Relaxed structures from a DFT study of P on C's site at the Si core of the basal 90° Shockley partial in SiC (P63mc)

They can include metastable forms and reference structures, such as a clean host or a free molecule. Learned potentials proposed many of the starting structures, and made any amorphous part.

The defect in the dipole's cell (C447PSi448, charge +1), relaxed in r2SCAN:
896
Lattice="19.5527 -20.1928 -1.5565 17.7566 20.1928 1.5522 0 0 12.3107" pbc="T T T"
Si 8.975 -2.385 -0.185
C 8.89 -5.502 -0.063
C 17.605 -17.968 -0.001
Si 19.392 -17.341 -0.003
C 19.463 -15.448 -0.008
Si 15.947 -14.79 -0.009
Si 21.252 -14.821 -0.01
C 15.971 -12.903 -0.012
C 21.287 -12.919 -0.013
Si 14.208 -12.269 -0.01
Si 19.518 -12.284 -0.01
Si 24.856 -12.31 -0.02
C 14.205 -10.399 -0.012
C 19.522 -10.394 -0.011
C 24.866 -10.398 -0.014
Si 12.429 -9.785 -0.013
Si 17.745 -9.761 -0.01
Si 23.085 -9.755 -0.012
Si 28.434 -9.764 -0.016
C 12.412 -7.914 -0.019
C 17.721 -7.87 -0.01
C 23.076 -7.844 -0.009
C 28.443 -7.834 -0.009
Si 8.882 -7.349 -0.035
Si 14.171 -7.279 -0.012
Si 19.49 -7.239 -0.009
Si 24.858 -7.2 -0.008
Si 30.236 -7.214 -0.017
C 14.13 -5.404 -0.009
C 19.436 -5.35 -0.008
C 24.829 -5.286 -0.003
C 30.263 -5.293 -0.02
Si 10.644 -4.884 -0.019
Si 5.41 -4.811 -0.022
Si 15.874 -4.746 -0.006
Si 21.2 -4.706 -0.009
Si 32.091 -4.708 -0.011
Si 26.618 -4.623 0.031
C 10.653 -3.055 -0.009
C 5.493 -2.925 -0.019
C 15.773 -2.856 0.001
C 21.084 -2.81 -0.011
C 32.178 -2.804 -0.014
Si 13.988 -2.253 0.003
Si 3.793 -2.238 0.01
Si 19.262 -2.197 -0.005
Si 30.391 -2.161 -0.003
Si 24.634 -2.117 0.014
C 13.783 -0.366 0.027
C 19.051 -0.312 -0.003
C 36.015 -0.305 -0.007
C 26.562 -2.685 0.093
C 4.058 -0.345 0.07
Si 5.936 0.244 0.122
Si 11.99 0.23 0.07
Si 29.144 3.024 0.229
Si 27.146 0.535 0.386
Si 9.406 0.205 1.201
C 8.073 -3.026 1.362
Si 25.056 0.533 1.412
C 8.969 2.096 1.413
C 20.245 -17.981 1.536
C 22.125 -15.465 1.529
C 16.81 -15.433 1.527
Si 18.591 -14.806 1.528
Si 23.926 -14.85 1.522
C 13.324 -12.88 1.528
C 18.625 -12.911 1.527
C 23.956 -12.938 1.521
Si 16.86 -12.278 1.527
Si 22.183 -12.294 1.526
C 11.549 -10.403 1.528
C 16.861 -10.396 1.527
C 22.192 -10.393 1.527
C 27.54 -10.409 1.522
Si 9.771 -9.801 1.524
Si 15.086 -9.772 1.527
Si 20.411 -9.76 1.528
Si 25.761 -9.756 1.525
C 9.764 -7.939 1.511
C 15.063 -7.891 1.526
C 20.392 -7.861 1.53
C 25.762 -7.833 1.529
Si 11.529 -7.321 1.526
Si 16.824 -7.254 1.529
Si 22.167 -7.225 1.53
Si 27.548 -7.194 1.535
C 6.257 -5.454 1.515
C 11.509 -5.462 1.529
C 16.772 -5.37 1.532
C 22.118 -5.33 1.531
C 27.555 -5.272 1.547
Si 8.03 -4.875 1.457
Si 13.242 -4.784 1.529
Si 18.526 -4.725 1.532
Si 23.89 -4.678 1.534
Si 29.382 -4.671 1.537
C 2.892 -2.871 1.541
C 13.167 -2.895 1.541
C 18.411 -2.832 1.534
C 23.772 -2.782 1.536
C 29.451 -2.775 1.542
Si 6.375 -2.357 1.526
Si 11.396 -2.309 1.526
Si 16.608 -2.216 1.541
Si 21.933 -2.175 1.534
Si 33.127 -2.185 1.53
C 21.684 -0.293 1.532
C 33.368 -0.287 1.502
Si 19.884 0.329 1.541
Si 35.174 0.332 1.527
Si 29.918 0.374 1.532
C 14.379 2.178 1.55
C 19.716 2.221 1.542
Si 5.188 2.797 1.544
Si 10.753 2.757 1.515
Si 16.149 2.822 1.545
Si 21.457 2.867 1.541
C 5.252 4.698 1.535
C 10.688 4.66 1.53
C 16.065 4.712 1.542
C 21.39 4.75 1.546
C 31.923 4.78 1.545
Si 7.06 5.308 1.508
Si 12.469 5.315 1.539
Si 17.833 5.356 1.543
C 7.079 7.23 1.526
C 12.444 7.226 1.54
C 17.796 7.25 1.543
C 23.115 7.285 1.548
Si 10.655 7.852 1.537
Si 16.011 7.868 1.543
Si 21.337 7.89 1.545
C 10.658 9.771 1.541
C 16.007 9.763 1.544
C 21.327 9.766 1.542
C 26.64 9.783 1.539
Si 14.23 10.398 1.544
Si 19.556 10.397 1.543
Si 24.863 10.389 1.54
C 14.254 12.304 1.547
C 19.572 12.287 1.544
C 24.865 12.254 1.535
Si 16.042 12.925 1.546
Si 21.347 12.9 1.542
C 16.099 14.821 1.549
C 21.391 14.781 1.542
Si 17.896 15.448 1.549
Si 27.657 -2.102 1.609
C 11.155 -0.42 1.592
C 1.349 -0.317 1.55
C 16.388 -0.331 1.558
Si 3.158 0.303 1.567
Si 14.567 0.285 1.583
C 3.36 2.195 1.551
C 30.083 2.28 1.608
C 24.879 2.384 1.562
Si 31.868 2.9 1.554
Si 26.613 3.001 1.632
C 26.652 4.855 1.582
Si 23.137 5.407 1.553
Si 28.406 5.492 1.572
C 28.419 7.342 1.55
Si 26.641 7.928 1.551
C 18.009 17.345 1.555
Si 16.262 17.99 1.552
C 28.149 -0.242 1.738
C 6.747 -0.522 1.758
C 8.279 -0.526 2.471
Si 8.809 -2.356 2.905
Si 8.882 -7.336 3.045
C 8.879 -5.477 3.02
Si 10.618 -4.829 3.049
Si 24.676 -2.123 3.046
C 30.822 -0.256 3.014
C 24.398 -0.24 3.005
Si 7.945 2.72 2.971
C 7.956 4.642 3.026
C 17.583 -17.966 3.065
Si 19.378 -17.341 3.069
C 19.457 -15.448 3.066
Si 15.953 -14.779 3.067
Si 21.248 -14.821 3.066
C 15.977 -12.896 3.067
C 21.285 -12.919 3.064
Si 14.21 -12.272 3.068
Si 19.515 -12.286 3.066
Si 24.858 -12.311 3.058
C 14.207 -10.402 3.067
C 19.521 -10.395 3.067
C 24.868 -10.399 3.063
Si 12.433 -9.786 3.064
Si 17.743 -9.764 3.067
Si 23.086 -9.756 3.066
Si 28.434 -9.764 3.064
C 12.419 -7.922 3.059
C 17.72 -7.873 3.068
C 23.077 -7.845 3.068
C 28.443 -7.833 3.074
Si 14.174 -7.28 3.063
Si 19.489 -7.24 3.068
Si 24.858 -7.202 3.068
Si 30.237 -7.214 3.076
C 14.133 -5.404 3.064
C 19.434 -5.352 3.071
C 24.831 -5.29 3.069
C 30.265 -5.296 3.085
Si 5.411 -4.816 3.064
Si 15.873 -4.744 3.071
Si 21.197 -4.708 3.07
Si 32.091 -4.706 3.074
Si 26.62 -4.626 3.076
C 5.498 -2.939 3.072
C 10.576 -2.935 3.056
C 15.769 -2.852 3.078
C 21.077 -2.816 3.071
C 32.186 -2.808 3.078
C 26.569 -2.691 3.078
Si 3.789 -2.248 3.08
Si 13.978 -2.246 3.085
Si 19.259 -2.199 3.074
Si 30.416 -2.124 3.073
C 13.697 -0.365 3.14
C 3.976 -0.349 3.109
C 19.04 -0.315 3.073
C 36.008 -0.305 3.076
Si 5.77 0.241 3.145
Si 0.513 0.32 3.094
Si 17.241 0.312 3.086
Si 22.539 0.36 3.052
Si 32.568 0.354 3.051
C 6.073 2.132 3.067
C 11.661 2.12 3.086
C 17.064 2.204 3.082
C 22.337 2.246 3.085
C 32.717 2.252 3.077
Si 2.499 2.831 3.094
Si 13.451 2.782 3.089
Si 18.816 2.844 3.079
Si 24.046 2.932 3.109
Si 34.497 2.87 3.079
Si 29.267 3.002 3.126
C 13.376 4.681 3.08
C 18.736 4.731 3.081
C 24.019 4.803 3.104
C 29.295 4.855 3.088
Si 9.76 5.279 3.064
Si 15.155 5.335 3.082
Si 20.493 5.376 3.083
Si 31.069 5.442 3.085
Si 25.766 5.455 3.114
C 9.759 7.208 3.075
C 15.121 7.238 3.082
C 20.46 7.263 3.083
C 25.763 7.318 3.093
Si 7.98 7.862 3.069
Si 13.333 7.858 3.082
Si 18.68 7.879 3.082
Si 23.986 7.91 3.087
Si 29.309 7.932 3.087
C 13.332 9.765 3.083
C 18.671 9.765 3.082
C 23.981 9.774 3.08
Si 11.554 10.414 3.081
Si 16.898 10.397 3.082
Si 22.208 10.393 3.081
C 11.57 12.339 3.085
C 16.92 12.296 3.084
C 22.216 12.272 3.08
Si 13.37 12.943 3.085
Si 18.701 12.917 3.084
Si 23.989 12.871 3.074
C 13.417 14.843 3.087
C 18.756 14.807 3.086
Si 20.542 15.427 3.084
Si 15.227 15.461 3.088
C 15.335 17.362 3.089
Si 18.916 17.978 3.094
Si 11.819 0.22 3.187
C 27.515 2.38 3.155
Si 27.867 0.564 3.445
Si 8.341 0.215 4.293
C 8.059 -3.005 4.496
Si 29.969 0.534 4.467
C 8.797 2.082 4.502
C 20.244 -17.979 4.603
C 22.125 -15.463 4.602
C 16.808 -15.435 4.605
Si 18.591 -14.807 4.606
Si 23.925 -14.848 4.596
C 13.321 -12.887 4.607
C 18.625 -12.912 4.605
C 23.956 -12.937 4.596
Si 16.86 -12.278 4.606
Si 22.182 -12.294 4.601
C 11.55 -10.403 4.602
C 16.861 -10.396 4.606
C 22.192 -10.393 4.604
C 27.539 -10.411 4.599
Si 9.771 -9.802 4.598
Si 15.086 -9.771 4.605
Si 20.411 -9.759 4.605
Si 25.762 -9.755 4.603
C 9.765 -7.941 4.584
C 15.062 -7.889 4.604
C 20.393 -7.859 4.607
C 25.761 -7.831 4.608
Si 11.528 -7.318 4.589
Si 16.824 -7.253 4.606
Si 22.17 -7.223 4.607
Si 27.544 -7.184 4.613
C 6.258 -5.46 4.597
C 11.507 -5.456 4.582
C 16.771 -5.37 4.609
C 22.124 -5.325 4.608
C 27.534 -5.247 4.625
Si 8.021 -4.865 4.556
Si 13.248 -4.795 4.603
Si 18.525 -4.725 4.61
Si 23.901 -4.671 4.607
Si 29.339 -4.614 4.608
C 2.895 -2.866 4.621
C 13.182 -2.917 4.613
C 18.409 -2.833 4.613
C 23.806 -2.768 4.6
C 29.337 -2.636 4.603
Si 11.415 -2.363 4.626
Si 6.379 -2.298 4.608
Si 16.609 -2.216 4.617
Si 21.944 -2.174 4.603
Si 33.134 -2.181 4.608
C 1.366 -0.319 4.64
C 16.402 -0.331 4.624
C 21.685 -0.294 4.581
C 33.366 -0.286 4.604
Si 14.592 0.287 4.64
Si 19.882 0.328 4.603
Si 35.167 0.334 4.616
Si 25.106 0.386 4.599
C 3.377 2.189 4.634
C 14.395 2.18 4.623
C 19.708 2.22 4.617
C 24.944 2.286 4.634
C 30.146 2.386 4.622
Si 10.683 2.685 4.598
Si 5.21 2.783 4.627
Si 16.156 2.825 4.621
Si 21.445 2.866 4.619
Si 31.898 2.937 4.617
C 10.655 4.619 4.61
C 5.26 4.688 4.615
C 16.069 4.714 4.62
C 21.384 4.752 4.622
C 31.941 4.808 4.619
Si 7.067 5.295 4.587
Si 12.452 5.295 4.616
Si 17.836 5.357 4.62
Si 23.128 5.421 4.628
Si 28.416 5.458 4.632
C 7.082 7.222 4.604
C 12.436 7.214 4.618
C 17.798 7.251 4.621
C 23.109 7.294 4.625
C 28.422 7.322 4.624
Si 10.653 7.852 4.614
Si 16.012 7.869 4.62
Si 21.333 7.893 4.622
Si 26.645 7.923 4.628
C 10.658 9.771 4.618
C 16.007 9.764 4.621
C 21.325 9.769 4.62
C 26.642 9.779 4.617
Si 14.23 10.4 4.621
Si 19.555 10.397 4.621
Si 24.865 10.389 4.617
C 14.253 12.307 4.623
C 19.571 12.287 4.622
C 24.867 12.258 4.612
Si 16.043 12.927 4.623
Si 21.346 12.899 4.62
C 16.099 14.822 4.625
C 21.39 14.779 4.621
Si 17.896 15.449 4.626
C 18.009 17.348 4.632
Si 16.26 17.99 4.63
Si 27.376 -2.069 4.672
C 6.596 -0.402 4.687
Si 3.187 0.298 4.666
Si 26.65 2.978 4.677
C 26.654 4.838 4.65
C 11.024 -0.533 4.836
C 26.885 -0.234 4.796
C 9.483 -0.554 5.513
Si 8.975 -2.385 5.97
C 17.605 -17.968 6.127
Si 19.392 -17.341 6.139
C 19.463 -15.448 6.142
Si 15.947 -14.79 6.142
Si 21.252 -14.821 6.142
C 15.971 -12.903 6.145
C 21.287 -12.919 6.142
Si 14.208 -12.269 6.142
Si 19.518 -12.285 6.142
Si 24.856 -12.31 6.135
C 14.205 -10.399 6.143
C 19.522 -10.394 6.143
C 24.866 -10.398 6.141
Si 12.429 -9.785 6.141
Si 17.745 -9.761 6.143
Si 23.085 -9.755 6.143
Si 28.434 -9.764 6.139
C 12.412 -7.914 6.137
C 17.721 -7.87 6.144
C 23.076 -7.844 6.146
C 28.443 -7.834 6.146
Si 8.882 -7.349 6.12
Si 14.171 -7.279 6.143
Si 19.49 -7.239 6.146
Si 24.858 -7.2 6.147
Si 30.236 -7.214 6.137
C 8.89 -5.502 6.092
C 14.13 -5.404 6.146
C 19.436 -5.35 6.148
C 30.263 -5.296 6.132
Si 10.644 -4.884 6.136
Si 5.41 -4.811 6.134
Si 15.874 -4.746 6.149
Si 21.2 -4.706 6.147
Si 32.085 -4.699 6.143
C 10.653 -3.054 6.146
C 5.493 -2.925 6.136
C 21.083 -2.811 6.145
C 32.167 -2.79 6.137
Si 30.379 -2.12 6.119
C 24.226 -0.262 6.103
C 36.019 -0.307 6.146
C 30.645 -0.225 6.068
Si 22.479 0.35 6.129
Si 32.503 0.365 6.12
C 11.688 2.121 6.142
Si 7.956 2.723 6.09
Si 24.042 2.937 6.15
Si 29.26 2.95 6.144
C 7.96 4.646 6.125
Si 9.761 5.282 6.144
Si 7.979 7.862 6.146
C 24.828 -5.287 6.152
Si 26.617 -4.625 6.185
C 15.773 -2.856 6.156
C 26.562 -2.688 6.245
Si 13.987 -2.253 6.159
Si 3.794 -2.238 6.166
Si 19.262 -2.197 6.15
Si 24.636 -2.119 6.167
C 13.783 -0.366 6.183
C 4.059 -0.345 6.226
C 19.05 -0.313 6.153
Si 11.99 0.229 6.226
Si 0.509 0.321 6.165
Si 17.235 0.311 6.166
C 6.103 2.141 6.183
C 17.062 2.204 6.163
C 22.33 2.246 6.15
C 32.707 2.253 6.152
C 27.505 2.356 6.223
Si 2.496 2.834 6.165
Si 13.463 2.794 6.153
Si 18.816 2.841 6.16
Si 34.494 2.868 6.153
C 13.381 4.688 6.156
C 18.735 4.729 6.16
C 24.017 4.805 6.158
C 29.288 4.823 6.165
Si 15.158 5.338 6.157
Si 20.493 5.374 6.162
Si 25.768 5.449 6.179
Si 31.062 5.43 6.156
C 9.76 7.21 6.152
C 15.123 7.239 6.158
C 20.46 7.263 6.161
C 25.764 7.314 6.168
Si 13.334 7.857 6.156
Si 18.68 7.879 6.16
Si 23.986 7.908 6.163
Si 29.309 7.933 6.156
C 13.334 9.762 6.158
C 18.671 9.765 6.16
C 23.981 9.773 6.157
Si 11.556 10.409 6.158
Si 16.898 10.397 6.16
Si 22.208 10.393 6.159
C 11.576 12.327 6.162
C 16.92 12.296 6.162
C 22.217 12.271 6.158
Si 13.371 12.942 6.164
Si 18.701 12.917 6.161
Si 23.99 12.869 6.153
C 13.421 14.843 6.167
C 18.756 14.808 6.164
Si 20.542 15.43 6.163
Si 15.229 15.461 6.165
C 15.339 17.361 6.168
Si 18.919 17.978 6.174
Si 5.937 0.244 6.278
Si 27.156 0.536 6.518
Si 9.406 0.205 7.357
C 8.073 -3.026 7.518
Si 8.03 -4.875 7.612
Si 25.064 0.535 7.558
C 8.969 2.096 7.568
C 20.241 -17.979 7.686
Si 16.778 -17.321 7.658
C 22.125 -15.465 7.684
C 16.818 -15.429 7.68
Si 18.599 -14.803 7.679
Si 23.926 -14.85 7.676
C 13.325 -12.88 7.683
C 18.628 -12.909 7.681
C 23.956 -12.938 7.676
Si 16.865 -12.271 7.678
Si 22.183 -12.293 7.68
C 11.549 -10.407 7.682
C 16.862 -10.392 7.68
C 22.192 -10.393 7.682
C 27.54 -10.409 7.678
Si 9.771 -9.802 7.679
Si 15.086 -9.772 7.682
Si 20.411 -9.76 7.683
Si 25.761 -9.756 7.68
C 9.765 -7.94 7.667
C 15.063 -7.891 7.681
C 20.392 -7.861 7.685
C 25.762 -7.833 7.685
Si 11.529 -7.321 7.681
Si 16.825 -7.254 7.684
Si 22.167 -7.225 7.685
Si 27.548 -7.194 7.689
C 6.257 -5.454 7.671
C 11.509 -5.462 7.684
C 16.772 -5.37 7.687
C 22.118 -5.33 7.687
C 27.555 -5.273 7.701
Si 13.242 -4.785 7.685
Si 18.526 -4.725 7.687
Si 23.891 -4.677 7.689
Si 29.382 -4.673 7.682
C 2.892 -2.871 7.696
C 13.167 -2.895 7.697
C 18.411 -2.832 7.69
C 23.773 -2.782 7.691
C 29.451 -2.778 7.676
Si 6.375 -2.357 7.681
Si 11.396 -2.309 7.681
Si 16.608 -2.216 7.697
Si 21.933 -2.175 7.689
Si 33.127 -2.184 7.677
C 11.155 -0.42 7.747
C 1.349 -0.317 7.705
C 16.388 -0.331 7.714
C 21.686 -0.293 7.686
C 33.369 -0.285 7.65
Si 3.158 0.303 7.722
Si 14.567 0.285 7.738
Si 19.885 0.329 7.696
Si 35.175 0.332 7.674
Si 29.919 0.375 7.658
C 3.36 2.195 7.705
C 14.379 2.178 7.705
C 19.717 2.221 7.698
C 30.087 2.28 7.663
C 24.883 2.387 7.7
Si 5.188 2.797 7.699
Si 10.753 2.757 7.67
Si 16.148 2.822 7.701
Si 21.457 2.866 7.696
Si 31.869 2.899 7.687
Si 26.621 2.99 7.735
C 5.252 4.698 7.69
C 10.688 4.66 7.686
C 16.065 4.712 7.698
C 21.39 4.75 7.701
C 26.656 4.847 7.726
C 31.923 4.78 7.696
Si 7.06 5.308 7.663
Si 12.469 5.315 7.694
Si 17.833 5.356 7.698
Si 23.137 5.407 7.707
Si 28.407 5.491 7.682
C 7.079 7.23 7.682
C 12.444 7.225 7.696
C 17.796 7.251 7.699
C 23.115 7.285 7.703
C 28.419 7.341 7.691
Si 10.655 7.852 7.693
Si 16.011 7.869 7.698
Si 21.337 7.89 7.7
Si 26.642 7.928 7.702
C 10.658 9.77 7.697
C 16.007 9.763 7.699
C 21.327 9.766 7.698
C 26.64 9.783 7.694
Si 14.23 10.398 7.698
Si 19.556 10.396 7.699
Si 24.863 10.389 7.695
C 14.254 12.304 7.701
C 19.572 12.287 7.7
C 24.865 12.254 7.69
Si 16.043 12.926 7.701
Si 21.348 12.9 7.697
C 16.099 14.821 7.703
C 21.391 14.781 7.698
Si 17.896 15.447 7.704
C 18.01 17.344 7.709
Si 16.264 17.99 7.705
Si 27.657 -2.108 7.756
C 6.747 -0.522 7.913
C 28.149 -0.249 7.876
C 8.278 -0.526 8.627
Si 29.166 3.068 9.048
Si 8.809 -2.356 9.061
C 30.839 -0.306 9.118
Si 7.945 2.72 9.127
C 17.589 -17.963 9.22
Si 19.384 -17.339 9.224
C 19.46 -15.446 9.222
Si 21.25 -14.82 9.221
Si 15.983 -14.75 9.222
C 15.988 -12.879 9.222
C 21.286 -12.918 9.22
Si 14.212 -12.27 9.223
Si 19.517 -12.284 9.221
Si 24.858 -12.311 9.213
C 14.207 -10.401 9.222
C 19.522 -10.393 9.222
C 24.868 -10.399 9.219
Si 12.432 -9.79 9.22
Si 17.744 -9.762 9.222
Si 23.086 -9.756 9.221
Si 28.434 -9.763 9.219
C 12.418 -7.924 9.215
C 17.72 -7.872 9.223
C 23.077 -7.844 9.223
C 28.443 -7.833 9.229
Si 8.882 -7.337 9.201
Si 14.173 -7.28 9.218
Si 19.489 -7.24 9.224
Si 24.859 -7.201 9.223
Si 30.236 -7.214 9.23
C 8.879 -5.478 9.175
C 14.133 -5.405 9.22
C 19.434 -5.351 9.226
C 24.832 -5.289 9.225
C 30.265 -5.294 9.237
Si 5.411 -4.816 9.22
Si 10.618 -4.829 9.204
Si 15.873 -4.745 9.226
Si 21.198 -4.708 9.226
Si 32.098 -4.716 9.228
Si 26.621 -4.626 9.231
C 5.498 -2.939 9.228
C 10.576 -2.935 9.211
C 15.769 -2.852 9.233
C 21.078 -2.816 9.226
C 32.198 -2.824 9.23
C 26.572 -2.688 9.233
Si 3.788 -2.247 9.235
Si 13.978 -2.246 9.241
Si 19.259 -2.199 9.23
Si 30.429 -2.17 9.192
Si 24.677 -2.12 9.199
C 19.041 -0.315 9.228
C 36.006 -0.303 9.229
C 24.403 -0.236 9.156
Si 0.512 0.321 9.248
Si 17.241 0.312 9.241
Si 32.576 0.347 9.2
Si 22.542 0.361 9.205
C 6.072 2.132 9.222
C 11.661 2.12 9.241
C 17.065 2.204 9.237
C 22.343 2.247 9.238
C 32.76 2.25 9.203
Si 2.498 2.832 9.247
Si 13.451 2.782 9.245
Si 18.817 2.844 9.235
C 7.956 4.642 9.181
C 13.376 4.681 9.236
C 18.736 4.731 9.236
C 29.285 4.886 9.216
Si 9.76 5.279 9.22
Si 15.154 5.335 9.238
Si 20.494 5.375 9.238
Si 31.075 5.445 9.227
C 9.759 7.208 9.23
C 15.121 7.238 9.237
C 20.46 7.263 9.238
C 25.767 7.314 9.246
Si 7.979 7.862 9.224
Si 13.333 7.858 9.237
Si 18.68 7.878 9.237
Si 23.988 7.908 9.241
Si 29.308 7.927 9.236
C 13.332 9.765 9.238
C 18.672 9.765 9.237
C 23.982 9.772 9.235
Si 11.554 10.414 9.236
Si 16.898 10.397 9.238
Si 22.209 10.393 9.236
C 11.57 12.339 9.239
C 16.92 12.296 9.239
C 22.217 12.272 9.236
Si 13.37 12.943 9.238
Si 18.701 12.917 9.239
Si 23.99 12.871 9.229
C 13.417 14.843 9.238
C 18.756 14.807 9.242
Si 20.542 15.427 9.24
Si 15.228 15.461 9.241
C 15.335 17.362 9.241
Si 18.916 17.978 9.249
C 13.697 -0.365 9.295
C 3.976 -0.349 9.265
Si 5.769 0.241 9.301
Si 11.819 0.22 9.342
C 27.487 2.356 9.283
Si 24.054 2.933 9.256
C 24.024 4.803 9.256
Si 25.772 5.45 9.26
Si 27.847 0.536 9.578
Si 8.341 0.215 10.448
Si 29.929 0.22 10.611
C 9.765 -7.942 10.739
Si 11.528 -7.319 10.745
C 11.507 -5.456 10.737
Si 8.021 -4.866 10.711
C 8.059 -3.005 10.651
C 21.687 -0.293 10.735
C 8.797 2.082 10.658
Si 7.067 5.295 10.743
C 20.24 -17.978 10.763
Si 16.774 -17.324 10.781
C 22.124 -15.463 10.759
C 16.816 -15.431 10.763
Si 18.598 -14.804 10.764
Si 23.925 -14.848 10.752
C 13.322 -12.886 10.762
C 18.628 -12.91 10.762
C 23.956 -12.937 10.752
Si 16.865 -12.271 10.765
Si 22.182 -12.293 10.758
C 11.549 -10.407 10.759
C 16.862 -10.392 10.764
C 22.192 -10.393 10.76
C 27.539 -10.41 10.755
Si 9.771 -9.803 10.754
Si 15.086 -9.77 10.761
Si 20.411 -9.759 10.761
Si 25.762 -9.755 10.758
C 15.062 -7.889 10.76
C 20.393 -7.858 10.762
C 25.761 -7.83 10.763
Si 16.824 -7.253 10.762
Si 22.17 -7.222 10.762
Si 27.545 -7.184 10.768
C 6.258 -5.461 10.752
C 16.771 -5.37 10.764
C 22.125 -5.324 10.764
C 27.536 -5.245 10.781
Si 13.248 -4.796 10.759
Si 18.525 -4.725 10.765
Si 23.902 -4.67 10.762
Si 29.341 -4.619 10.764
C 2.894 -2.865 10.776
C 13.182 -2.917 10.768
C 18.409 -2.833 10.768
C 23.808 -2.765 10.754
C 29.351 -2.63 10.76
Si 11.415 -2.363 10.781
Si 6.378 -2.298 10.764
Si 16.609 -2.216 10.772
Si 21.944 -2.173 10.758
Si 33.134 -2.19 10.764
Si 27.372 -2.067 10.831
C 6.596 -0.402 10.843
C 1.364 -0.317 10.795
C 16.402 -0.331 10.779
C 33.362 -0.288 10.758
Si 3.185 0.298 10.822
Si 14.592 0.287 10.796
Si 19.884 0.328 10.757
Si 35.169 0.334 10.771
Si 25.098 0.389 10.758
C 3.374 2.189 10.789
C 14.395 2.18 10.778
C 19.712 2.22 10.772
C 24.946 2.287 10.789
P 30.143 2.334 10.786
Si 10.683 2.685 10.754
Si 5.208 2.783 10.783
Si 16.157 2.825 10.776
Si 21.451 2.867 10.773
Si 26.65 2.977 10.832
Si 32.137 3.009 10.772
C 10.655 4.619 10.765
C 5.259 4.688 10.77
C 16.069 4.714 10.775
C 21.388 4.752 10.777
C 26.657 4.833 10.803
C 31.969 4.847 10.774
Si 12.451 5.295 10.771
Si 17.836 5.357 10.776
Si 23.132 5.419 10.783
Si 28.411 5.456 10.787
C 7.082 7.222 10.759
C 12.435 7.215 10.773
C 17.798 7.251 10.776
C 23.112 7.292 10.78
C 28.424 7.319 10.779
Si 10.653 7.852 10.77
Si 16.012 7.869 10.775
Si 21.335 7.892 10.777
Si 26.646 7.92 10.782
C 10.658 9.771 10.774
C 16.007 9.764 10.776
C 21.326 9.768 10.775
C 26.643 9.777 10.771
Si 14.231 10.4 10.775
Si 19.556 10.397 10.776
Si 24.866 10.388 10.773
C 14.253 12.307 10.777
C 19.572 12.286 10.777
C 24.867 12.257 10.767
Si 16.043 12.926 10.778
Si 21.346 12.899 10.775
C 16.099 14.822 10.78
C 21.39 14.779 10.777
Si 17.896 15.449 10.781
C 18.008 17.348 10.787
Si 16.259 17.991 10.783
C 11.024 -0.533 10.991
C 26.876 -0.224 10.958
C 9.483 -0.554 11.668
Si 7.956 2.723 12.245
C 24.222 -0.261 12.262
C 30.66 -0.275 12.264
Si 0.507 0.322 12.322
Si 17.236 0.312 12.321
Si 22.476 0.351 12.286
Si 32.514 0.357 12.282
C 6.103 2.141 12.338
C 11.688 2.121 12.297
C 17.063 2.204 12.318
C 22.334 2.246 12.308
C 32.75 2.251 12.338
Si 2.495 2.835 12.322
Si 13.463 2.794 12.308
Si 18.817 2.841 12.314
Si 24.049 2.937 12.313
C 7.96 4.646 12.281
C 13.38 4.688 12.311
C 18.736 4.729 12.315
C 24.021 4.804 12.316
C 29.278 4.856 12.348
Si 9.76 5.282 12.299
Si 15.158 5.338 12.312
Si 20.494 5.374 12.316
Si 25.772 5.448 12.339
Si 31.068 5.435 12.326
C 9.76 7.21 12.307
C 15.123 7.239 12.313
C 20.461 7.263 12.316
C 25.767 7.312 12.323
Si 7.979 7.862 12.302
Si 13.334 7.857 12.311
Si 18.68 7.878 12.315
Si 23.988 7.907 12.319
Si 29.308 7.928 12.317
C 13.334 9.763 12.313
C 18.671 9.765 12.315
C 23.982 9.772 12.313
Si 11.556 10.409 12.314
Si 16.898 10.397 12.315
Si 22.209 10.392 12.314
C 11.576 12.328 12.318
C 16.919 12.296 12.317
C 22.217 12.271 12.313
Si 13.373 12.938 12.319
Si 18.701 12.918 12.317
Si 23.99 12.868 12.308
C 13.423 14.836 12.322
C 18.756 14.809 12.319
Si 20.542 15.43 12.318
Si 15.231 15.459 12.321
C 15.34 17.36 12.324
Si 18.918 17.979 12.329
C 27.453 2.364 12.415
